Computed values

otherwise clean InP(111)A (2×2), reaction CH3* + H* → CH4(g) (recombinative desorption) at two bonded surface atoms (In-CH3 and P-H), lateral cell area of 1.80 nm² by r²SCAN+rVV10 → transition-state interatomic distance of the C–H bond made in the reaction 1.63 Å, R(In-C) in the transition-state geometry, bond broken 2.36 Å, R(P-H) in the transition-state geometry, bond broken 1.65 Å, lower-bound estimate of the transition structure's imaginary frequency 1150 cm⁻¹
bare Ta(110) facet, reaction C5H5* → C5H4* + H* (ligand's decomposition on a metal; following CpH → C5H5* + H), lateral cell area of 1.23 nm² by r²SCAN+rVV10 → R(C-H) in the transition-state geometry, bond broken 1.48 Å, lower-bound estimate of the transition structure's imaginary frequency 1265 cm⁻¹
H:In0.5Ga0.5P(001)-2×2, reaction Ga(C2H5)3(g) + H* → Ga(C2H5)2* + C2H6(g) (exchange with a surface group; the molecule's C atom bonds to the surface group's H atom, and the rest of the molecule stays on the surface) at a surface P atom, one H per dimer, 1.28 nm² cell by r²SCAN+rVV10 (remark: one random arrangement of the alloy) → transition-state interatomic distance of the C–H bond made in the reaction 1.53 Å, R(Ga-C) in the transition-state geometry, bond broken 2.17 Å, R(P-H) in the transition-state geometry, bond broken 1.64 Å, lower-bound estimate of the transition structure's imaginary frequency 925 cm⁻¹